Simulation summary

Compound	Space group	Theory	Remark	Energy of mixing from W2S3Te and W2Se3Te in the Cm structure [meV/atom]
S3Se3Te2W4	No. 1	r2SCAN+rVV10	doubtful: it includes the strain energy of another functional's geometry	11.22